First-principles data

According to GGA-PBEsol, the (10-10) surface of BaTaS3 (P63/mmc) (5.9 Å film) has a theoretical band gap of 0.00 eV. At the r2SCAN0 level, GeSc2S4 (I-4m2, #119) shows a theoretical band gap of 2.25 eV.